Simulation summary

According to PET-OMAD-S (machine-learned potential), ZnTi2N [R-3m] has a heat of formation of -1.2 eV atom⁻¹.